Crystal & Space group & Case & Method & Remark & Result \\
\hline
Ho-Mg-In compound HoMgIn & P-62m, No. 189 & electron carriers & r2SCAN + SOC & The undoped crystal's own electrons and holes change the coefficient by 10 μV/K or more up to 10²¹ per cm³ at 300 K, up to 10²¹ at 600 K and up to 10²¹ at 900 K, and the second set's often at heavier doping and lower temperature too. Those values hang on the overlap, and on giving electrons and holes the same relaxation time. r2SCAN can close a real gap. In the DFT code and without spin-orbit coupling, HSE06 gives these bands no gap & maximum power factor divided by relaxation time at room temperature 2.1 ×10¹⁰ W/(m K² s); maximum power factor divided by relaxation time at 600 K 8.0 ×10¹⁰ W/(m K² s); maximum power factor divided by relaxation time at 900 K 14 ×10¹⁰ W/(m K² s) \\
Ca4BiNTe & Cmcm, No. 63 & - & r2SCAN + SOC & The undoped crystal's own electrons and holes change the coefficient by 10 μV/K or more up to 10¹⁸ per cm³ at 900 K, and the second set's often at heavier doping and lower temperature too. Those values hang on the gap, and on giving electrons and holes the same relaxation time. r2SCAN usually makes a gap too narrow. HSE06 gives these bands a gap of 0.87 eV & intrinsic thermopower at room temperature 58 μV K⁻¹; intrinsic thermopower at 600 K -5 μV K⁻¹; intrinsic thermopower at 900 K -16 μV K⁻¹ \\
Sr3SiO5 & I4/mcm, No. 140 & electron carriers & HSE06 + SOC & - & maximum power factor per unit relaxation time (PF/τ) for Seebeck magnitudes ≥ 100 μV/K at room temperature 2.6 ×10¹⁰ W/(m K² s); maximum power factor per unit relaxation time (PF/τ) for Seebeck magnitudes ≥ 100 μV/K at 600 K 19 ×10¹⁰ W/(m K² s) \\
rock-salt GeSe & Fm-3m, No. 225 & hole carriers & r2SCAN + SOC & The undoped crystal's own electrons and holes change the coefficient by 10 μV/K or more up to 10¹⁸ per cm³ at 300 K, up to 10¹⁹ at 600 K and up to 10¹⁹ at 900 K, and the second set's often at heavier doping and lower temperature too. Those values hang on the gap, and on giving electrons and holes the same relaxation time. r2SCAN usually makes a gap too narrow. HSE06 gives these bands a gap of 0.14 eV & maximum power factor per unit relaxation time (PF/τ) for Seebeck magnitudes ≥ 100 μV/K at room temperature 3.1 ×10¹⁰ W/(m K² s) \\
BaSr2O3 & P-3m1 & - & DFT-r2SCAN & - & highest polar longitudinal optical phonon frequency 449 cm^-1 \\
palladium selenide Pd4Se & P-421c, No. 114 & - & DFT-r2SCAN & - & phonon energy at 50% accumulation of the 77 K electrical resistivity 10 meV \\
strontium titanium oxide Sr6TiO8 & Fm-3m, No. 225 & - & DFT-r2SCAN & - & highest polar longitudinal optical phonon frequency 540 cm^-1 \\
kurgantaite (SrCaB5O9Cl·H2O) & - & - & DFT-r2SCAN & - & electronic contribution to the dielectric constant 2.76; lattice contribution to the static dielectric constant 7.86; index of refraction 1.66; birefringence Δn 0.031; reflectivity below the band gap 0.062; electronic dipole polarizability 18.4 Å³ per formula unit \\
spinel MgSc2Te4 & - & - & r2SCAN+rVV10 & - & specific heat at constant volume at 298 K 0.267 kJ/(kg K) \\
PdSe2O5 & C2/c, No. 15 & hole carriers & HSE06 + SOC & - & maximum power factor divided by relaxation time at room temperature 18 ×10¹⁰ W/(m K² s); maximum power factor divided by relaxation time at 600 K 24 ×10¹⁰ W/(m K² s); maximum power factor divided by relaxation time at 900 K 25 ×10¹⁰ W/(m K² s) \\
lanthanum nickel silicide LaNiSi2 & Cmcm, No. 63 & - & DFT-r2SCAN & - & ⟨v_F²⟩^(1/2) 0.54 ×10⁶ m/s; electron–phonon coupling-weighted log-average phonon energy ħω_log 22 meV; coupling-weighted RMS phonon energy 26 meV; Eliashberg function moment 2∫ω α²F(ω) dω 270 meV²; energy below which phonons contribute 50% of the EPC constant λ 24 meV; phonon cutoff energy 45 meV \\
LiH2AsO4 & Pna21, No. 33 & - & DFT-r2SCAN & - & root-mean-square displacement of arsenic atoms along a at 298 K 0.114 Å; u_rms(As) along b at 298 K 0.102 Å; root mean square atomic displacement (As, ∥ c, 298 K) 0.101 Å; root-mean-square displacement of oxygen atoms along a at 298 K 0.150 Å; u_rms(O) along b at 298 K 0.128 Å; root mean square atomic displacement (O, ∥ c, 298 K) 0.130 Å \\